crystal	case	theory	remark	result
the gas-phase reaction AlH2(MeCp) → AlH + MeCpH	MeCpH: 1-methylcyclopentadiene	ωB97M(2)//PBE0-D3(BJ)	the same calculation in ωB97M-V missed its lab check on main-group barriers; a bond opens before this saddle, over an unknown barrier	activation enthalpy at 298 K (one step) 217.7 kJ/mol
gas-phase reaction HfCp2Cl2 + SiH3OH → Hf(OSiH3)CpCl2 + CpH	second reactant: a molecular model of a lone silanol, in its smallest model; surface modeled: silica	ωB97M-V//ωB97X-D3(BJ)	not checked against measurements; part of the path wasn't followed, so the barrier may be higher	activation enthalpy at 298 K (from separated reactants, singlet path) 59.4 kJ/mol
gas-phase ligand exchange Ru(CH3)Cp(CO)2 + AlH3 → RuHCp(CO)2 + AlH2(CH3)	-	r2SCAN-D4//ωB97X-D3(BJ)	not checked against measurements	activation enthalpy at 298 K (from separated reactants, singlet path) 71.2 kJ/mol
the gas-phase ligand exchange RuCl4 + SiH3N(CH3)2 → Ru(N(CH3)2)Cl3 + SiH3Cl	-	PW6B95-D3(BJ)//ωB97X-D3(BJ) (ωB97X-V for some structures)	not checked against measurements; a ground state's spin is unsure	activation enthalpy at 298 K (from separated reactants, singlet path) -35.2 kJ/mol
gas-phase reaction SiMe3(NC4H8) + H2O → SiMe2(NC4H8)(OH) + CH4	NC4H8: pyrrolidino	r2SCAN-D4//PBE0-D3(BJ)	not checked against measurements; the barrier from the reactants' complex may be much higher	activation enthalpy at 298 K (one step, from separated reactants) 162.9 kJ/mol
the gas-phase oxidative addition CuCl + CH4 → CuH(CH3)Cl	-	r2SCAN-D4//ωB97X-D3(BJ)	the same calculation in ωB97M-V missed its lab check on activation energies	activation enthalpy at 298 K (from separated reactants, triplet path) 271.2 kJ/mol
abstraction Ga(CH3)3(g) + Cl(g) → Ga(CH2)(CH3)2(g) + HCl(g)	-	PBE0-D3(BJ)//ωB97X-D3(BJ)	the same calculation in ωB97M-V missed its lab check on activation energies; the saddle lies below the separated products	activation enthalpy at 298 K (from separated reactants, doublet path) -46.1 kJ/mol
vapor-phase conversion of RhCl(CO) into RhH(CH3)Cl(CO) via CH4 oxidative addition	-	ωB97M-V//ωB97X-D3(BJ)	this method missed its lab check on activation energies	activation enthalpy at 298 K (from separated reactants, triplet path) 123.5 kJ/mol
gas-phase reaction GaMe2Cl + NH3 → GaMeCl(NH2) + CH4	-	PBE0-D3(BJ)	not checked against measurements; the barrier from the reactants' complex may be much higher	activation enthalpy at 298 K (one step, from separated reactants) 70.6 kJ/mol; activation entropy at 298 K and 1 bar (one step, from separated reactants) -148 J/(mol K)
gas-phase reaction SiMe3(OEt) + NH3 → SiMe3(NH2) + EtOH	-	r2SCAN-D4//PBE0-D3(BJ)	not checked against measurements; the barrier from the reactants' complex may be much higher	activation enthalpy at 298 K (one step, from separated reactants) 133.9 kJ/mol
gas-phase reaction NH3 + SiCl(OSiH3)3 → HCl + Si(NH2)(OSiH3)3	second reactant: a molecular model of a chloride; surface modeled: silica	ωB97M-V//ωB97X-D3(BJ)	not checked against measurements	activation enthalpy at 298 K (from separated reactants, singlet path) 30.4 kJ/mol
gas-phase reaction MoCl4 + H2 → MoHCl3 + HCl	-	r2SCAN-D4//PBE0-D3(BJ)	not checked against measurements; oxidative addition wasn't searched	activation enthalpy at 298 K (one step, from separated reactants) 120.3 kJ/mol
abstraction GeCl4(g) + H(g) → GeCl3(g) + HCl(g)	-	PW6B95-D3(BJ)//ωB97X-D3(BJ)	the same calculation in ωB97M-V missed its lab check on activation energies	activation enthalpy at 298 K (from separated reactants, doublet path) 27.9 kJ/mol
gas-phase formation of Pt(CH3)Cl(CO)2 and CH4 from Pt(CH3)2(CO)2 and HCl by protonolysis	-	PBE0-D3(BJ)//ωB97X-D3(BJ)	the same calculation in ωB97M-V missed its lab check on activation energies	activation enthalpy at 298 K (from separated reactants, singlet path) 73.8 kJ/mol
gas-phase ligand-exchange reaction AlH(CH3)2 + SiCl4 → AlH(CH3)Cl + SiCl3CH3	-	PBE0-D3(BJ)//ωB97X-D3(BJ)	not checked against measurements	activation enthalpy at 298 K (from separated reactants, singlet path) 67.2 kJ/mol
gas-phase addition reaction of WOCl4 with H2O giving W(OH)2Cl4	-	r2SCAN-D4//ωB97X-D3(BJ)	not checked against measurements	activation enthalpy at 298 K (from separated reactants, singlet path) 66.6 kJ/mol
the gas-phase reaction Al(NHMe)3 → AlH(NHMe)2 + HN=CH2	-	PBE0-D3(BJ)	not checked against measurements; the saddle lies below the separated products	activation enthalpy at 298 K (one step) 185.0 kJ/mol; activation entropy at 298 K and 1 bar (one step) -6 J/(mol K)
gas-phase reaction SnH3(NMe2) → SnH4 + MeN=CH2	-	r2SCAN-D4//PBE0-D3(BJ)	not checked against measurements	activation enthalpy at 298 K (one step) 243.7 kJ/mol
gas-phase reaction Cd(OEt)2 → CdH(OEt) + MeCHO	-	ωB97M(2)//PBE0-D3(BJ)	not checked against measurements	activation enthalpy at 298 K (one step) 139.1 kJ/mol
gas-phase ligand-exchange reaction TaCl5 + SiH2I2 → TaCl4I + SiH2ClI	-	PW6B95-D3(BJ)//ωB97X-D3(BJ)	not checked against measurements	activation enthalpy at 298 K (from separated reactants, singlet path) 53.4 kJ/mol
gas-phase reaction Al(CH3CH(CH2)CH3)2(dmap) → AlH(CH3CH(CH2)CH3)(dmap) + CH3C(CH2)CH3	dmap: 1-dimethylamino-2-propoxide	PBE0-D3(BJ)	the same calculation in ωB97M-V missed its lab check on main-group barriers	activation enthalpy at 298 K (one step) 165.8 kJ/mol; activation entropy at 298 K and 1 bar (one step) -10 J/(mol K)
gas-phase silylation reaction SiH3N(CH3)2 + SiH4 → Si2H6 + HN(CH3)2	-	CCSD(T)//ωB97X-D3(BJ)	not checked against measurements	activation enthalpy at 298 K (from separated reactants, singlet path) 176.9 kJ/mol
the gas-phase ligand exchange SiH(CH3)3 + SiH2Cl2 → SiHCl(CH3)2 + SiH2ClCH3	-	r2SCAN-D4//ωB97X-D3(BJ)	not checked against measurements	activation enthalpy at 298 K (from separated reactants, singlet path) 218.6 kJ/mol
the gas-phase reaction SiHMe(OEt)2 → SiHMe(OH)(OEt) + C2H4	-	r2SCAN-D4//PBE0-D3(BJ)	not checked against measurements	activation enthalpy at 298 K (one step) 242.9 kJ/mol